Simulation summary

We ran PBEsol on rescaled r²SCAN geometries on helium trapped by the nickel vacancy in NiSi [Pnma] (He coordinated by 6 Si and 4 Ni, vacancy formation energy included, He referenced to He gas and removed Ni to elemental Ni) (remark: not checked against measurements) and found that its solution energy without ZPE correction is 4.14 eV and its energy of dissolution (r2SCAN ZPVE included) is 4.25 eV.